crystal, space group, system, method, remark, result
orthorhombic B6N5P, Pmm2, "neutral missing B atom (site 4 of 4), 48-site supercell", DFT (r2SCAN), -, average displacement of first-nearest-neighbor atoms away from the defect site -0.037 Å; largest displacement magnitude among host-lattice atoms 0.266 Å
Mo2Te3Se, -, sheet, WC, doubtful, electron affinity (EA) 3.71 eV